crystal  symmetry  case  method  remark  result
platinum vanadium telluride (PtVTe₄)  No. 10  -  r²SCAN+rVV10  -  zz component of the Pt electric-field-gradient tensor in its principal axis system -6.63 ×10²¹ V/m²; platinum electric field gradient (EFG) asymmetry parameter 0.60
intermetallic Ba₄Al₅  No. 194  -  r²SCAN  -  closest Al–Al contact distance 2.74 Å; Ba–Al nearest-neighbor distance 3.52 Å
CuCrS2  P3m1  -  r²SCAN + SOC  -  Cr orbital moment for magnetization along the c axis -0.017 μ_B
CuGeON  No. 26  -  GW (G0W0 from r²SCAN)  -  calculated minimum direct band gap 2.92 eV; calculated electronic band gap E_g with SOC included 2.54 eV; calculated direct gap E_g,dir with spin-orbit coupling included 2.92 eV
Mg2Ir3Zn  P63/mmc  -  r²SCAN  -  modulus of the iridium nuclear quadrupole coupling e²Qq/h 556 MHz; highest ν_NQR(Ir) 279 MHz
intermetallic Zr₂Ta₃Fe  No. 194  -  r²SCAN + SOC  -  Zr orbital moment for magnetization along the c axis -0.017 μ_B; Ta orbital moment for magnetization along the c axis -0.019 μ_B; Fe orbital moment for magnetization along the c axis 0.030 μ_B; zirconium orbital moment m_orb for S ∥ a -0.028 μ_B; tantalum orbital moment m_orb for S ∥ a -0.008 μ_B; iron orbital moment m_orb for S ∥ a 0.036 μ_B
magnesium chromium vanadium oxide (Mg₆CrVO₈)  No. 123  -  r²SCAN  -  spin-wave stiffness constant D 487 meV Å²; A_ex 1.3 pJ/m
intermetallic VCoRhCu  No. 216  -  r²SCAN  -  mean spins by Hirshfeld partitioning (Co) 1.40 μB
potassium ruthenium bromide (KRuBr₅)  No. 2  -  r²SCAN+rVV10 shifted to the HSE06 gap  -  calculated blueshift of the absorption onset from the bandgap 0.00 eV; direct absorption onset at α = 10 μm⁻¹ 1.70 eV; direct-transition absorption coefficient α(589 nm) 23 per μm; ideal solar conversion efficiency of a 0.5 micron thick PV cell without phonon-assisted absorption 32.0 %
RbTlOsCl6  C2  -  r²SCAN+rVV10  -  effective mass of electrons 10.00 mₑ
intermetallic Hf₂MnIr  No. 123  -  r²SCAN  -  zz component of the Ir electric-field-gradient tensor in its principal axis system -19.7 ×10²¹ V/m²; iridium electric field gradient (EFG) asymmetry parameter 0.00; modulus of the iridium nuclear quadrupole coupling e²Qq/h 389 MHz; highest ν_NQR(Ir) 194 MHz
intermetallic CaAu₂ZnAl₂  No. 164  -  r²SCAN  -  zz component of the Au electric-field-gradient tensor in its principal axis system 11.9 ×10²¹ V/m²; gold electric field gradient (EFG) asymmetry parameter 0.00
V12IrSn3  Pmmm  193Ir Mössbauer spectrum  r²SCAN  -  QS(Ir) -0.19 mm/s; zz component of the Ir electric-field-gradient tensor in its principal axis system -1.17 ×10²¹ V/m²; iridium electric field gradient (EFG) asymmetry parameter 0.54
cerium plutonium hydride (CePuH₄)  No. 123  -  r²SCAN  -  hydrogen electric field gradient (EFG) asymmetry parameter 0.71
manganese gold chloride (Mn₅AuCl₁₂)  No. 12  -  r²SCAN+U+rVV10  -  zz component of the Au electric-field-gradient tensor in its principal axis system 18.4 ×10²¹ V/m²; gold electric field gradient (EFG) asymmetry parameter 0.01; modulus of the gold nuclear quadrupole coupling e²Qq/h 244 MHz; highest ν_NQR(Au) 122 MHz
nickel manganese oxide (NiMn₂O₆)  No. 162  -  r²SCAN+U  -  universal anisotropy index A^U 0.45
intermetallic Co₅Ir  No. 38  iridium-193 Mössbauer spectra  r²SCAN  -  QS(Ir) 0.93 mm/s; zz component of the Ir electric-field-gradient tensor in its principal axis system 5.61 ×10²¹ V/m²; iridium electric field gradient (EFG) asymmetry parameter 0.66
Al₂Si₂O₇  No. 15  native O interstitial  r²SCAN with HSE06 band edges  -  no. of unpaired e⁻ (charge +2) 2
C16H28Cl6MnN4  P-1  -  r²SCAN + SOC  -  Mn orbital moment for magnetization along [1 0.73 0.25] 0.005 μ_B; Mn orbital moment for magnetization along [−0.62 1 0.08] 0.004 μ_B
intermetallic Sc₃IrGa₂  No. 123  -  r²SCAN  -  zz component of the Ir electric-field-gradient tensor in its principal axis system -5.08 ×10²¹ V/m²; iridium electric field gradient (EFG) asymmetry parameter 0.00; modulus of the iridium nuclear quadrupole coupling e²Qq/h 100 MHz; highest ν_NQR(Ir) 50.1 MHz
copper gallium ruthenium oxide (Cu₂GaRuO₄)  No. 164  -  r²SCAN  -  formation energy per atom -1.13 eV atom⁻¹
Fe₄CoSiB₂  No. 140  -  r²SCAN  -  lowest principal unscreened plasma frequency 3.88 eV; first (lowest) plasmon energy 22.67 eV; bandwidth of hyperbolic dispersion 0.00 eV
magnesium zinc telluride (MgZn₄Te₅)  No. 156  p-type carriers  HSE06 + SOC  -  600 K Seebeck coefficient when doped to 1e+18 carriers per cubic centimeter 512 μV/K; 600 K Seebeck coefficient when doped to 1e+19 carriers per cubic centimeter 322 μV/K; 600 K Seebeck coefficient when doped to 1e+20 carriers per cubic centimeter 168 μV/K; 600 K Seebeck coefficient when doped to 1e+21 carriers per cubic centimeter 56 μV/K
CaGeO₃ (calcium metagermanate)  No. 88  native Ge interstitial, in the growth limit that most favours this defect  r²SCAN with HSE06 band edges  -  formation energy with the Fermi level at midgap 2.78 eV
MnOF₂  No. 2  -  r²SCAN+U+rVV10  -  electron density-of-states effective mass 30 mₑ; conduction band effective density of states N_c at 300 K 4.2e+21 cm⁻³; gap to the next-higher conduction band in the same spin channel 0.12 eV; hole effective mass m_p* 38 mₑ; in-plane hole mass 26 mₑ; hole DOS effective mass 20 mₑ
ZnInGaO₄ (indium gallium zinc oxide)  No. 160  Ga-site Sn, in the growth limit that most favours this defect  r²SCAN with HSE06 band edges  further charges may be stable  charge-state 0 formation energy (E_F at the VB maximum) 0.78 eV
Al(111) on KBr(001) (rock salt structure)  -  -  r²SCAN+rVV10  -  interfacial separation 3.42 Å
La₂Si₂O₇ (lanthanum disilicate)  No. 1  -  GW (G0W0 from r²SCAN)  -  calculated VBM–CBM gap 7.12 eV
lanthanum tin oxide (La₁₀Sn₄O₃)  No. 139  -  r²SCAN  -  a* 3
Y3IrIn3Si2  P-62m  193Ir Mössbauer spectrum  r²SCAN  -  QS(Ir) 1.10 mm/s; zz component of the Ir electric-field-gradient tensor in its principal axis system 7.14 ×10²¹ V/m²; iridium electric field gradient (EFG) asymmetry parameter 0.00
CrNiB  C2/m  -  r²SCAN + SOC  -  Cr orbital moment for magnetization along [0.51 0 1] -0.002 μ_B; Ni orbital moment for magnetization along [0.51 0 1] 0.007 μ_B; Cr orbital moment for magnetization along the b axis -0.004 μ_B
Ti8CN2  C2/m  -  r²SCAN  -  universal anisotropy index A^U 0.24